Simulation summary

Sb2Ga2S5Se in C2
functional: PET-OMat-S+D3(BJ) (machine-learned potential)
bulk modulus: 35 GPa

Mn3Co3Ni2 in Immm
functional: HSE12s
calculated band gap: 0.0 eV

FePt2Ni in P4/mmm, under biaxial strain of -1.5% in the (001) plane
functional: LDA
net moment: 1.1 μB per atom

ζ-Fe2N-type CV2
functional: PBEsol
remark: doubtful: two programs disagree under PBEsol
reflectance at 589 nm: 58.03 %
extinction coefficient at 589 nm: 3.627

CaBr2 in Pnma
functional: HSE06
bulk modulus: 11 GPa

CsNa2Bi in Fm-3m, at the lattice parameters of CsNa2Sb
functional: HSEsol
calculated smallest direct gap: 0.792 eV
hole mass (harmonic mean over directions): 0.157 m_e

W2Mo2Ni in P1
functional: r2SCAN
density of states within about 0.2 eV of the Fermi level: 0.950 states/eV per atom

manganese(III) fluoride (MnF3) in Pm-3m, spin polarization neglected
functional: r2SCAN
remark: doubtful: it includes the strain energy of another functional's geometry
energy relative to the ferromagnetic start: 3630 meV per Mn atom

CsCl-type ruthenium aluminide, shear strain of +1.5% between the [001] and [110] directions
functional: LAK
density of states within about 0.2 eV of the Fermi level: 0.773 states/eV per atom
mean Fermi velocity: 5.686 10⁵ m/s
energy relative to the unstrained cell: 1.216 meV/atom
shear stress: 1.926 GPa

GaBiSe2 in R-3m, at the lattice parameters of GaBiTe2
functional: HSE06
calculated smallest direct gap: 0.505 eV

Fe2Mn in P-3m1
functional: r2SCAN
remark: doubtful
orbital moment of the most magnetic element: 0.048 μB

ordered In0.4Ga0.6P in Imm2, under biaxial strain of -1.6% in the (100) plane
functional: HSE06
longest distance from Ga to its first shell of neighbours: 2.401 Å
strain normal to the (100) plane: 1.006 %

CuMnO2 in P-1, +2% biaxial strain in the (001) plane
functional: PBEsol
mean electron mass: 0.86 electron masses

AuBiTe in C2/c
functional: PET-OMAD-S (machine-learned potential)
remark: doubtful: it relaxed to a cell whose proportions differ from the given one's by over 8%
bulk modulus: 38 GPa

BiCrI6 in C2
functional: LDA (VWN)
hole mass (harmonic mean over directions): 2.015 m_e
largest spin moment on one atom: 2.885 μB

Hf2N2Se in Immm
functional: optB86b-vdW
remark: doubtful
mean electron mass: 0.43 electron masses

In2MoWN6 in R3
functional: r2SCAN
density: 8.046 g/cm³
mean distance to the nearest neighbour: 1.922 Å
lattice constant a: 5.384 Å
lattice constant c: 14.64 Å
mean distance from the In site to its 6 nearest neighbours: 2.281 Å

Sn2SeTe, sheet, +2.4% biaxial strain in its plane
functional: HSE12
ionization potential: 4.7 eV

V2Cr3 in I4/mmm, under biaxial strain of -2% in the (001) plane
functional: PBEsol
density of states within about 0.2 eV of the Fermi level: 0.626 states/eV per atom
energy relative to the unstrained cell: 16.08 meV/atom
mean in-plane stress, positive in tension: -10.86 GPa

TiMnO4 in P2_1/c, under biaxial strain of +1% in the (001) plane
functional: HSE06
calculated band gap: 2.0 eV

LaHfNO2 in Pmma
functional: MACE-MPA-0 (machine-learned potential)
remark: without LO-TO splitting
top optical phonon: 902 cm⁻¹

CuAgIrBr6 in R3, under biaxial strain of +1.2% in the (0001) plane
functional: LDA
remark: doubtful: the smearing may have much effect on the result
net moment: 0.1 μB per atom

MnCu5 in Cmmm
functional: PBEsol
net moment: 0.6 μB per atom

ScGa3Al3N7 in Cm, -3% [010] uniaxial strain
functional: r2SCAN
volume: 11 Å³ per atom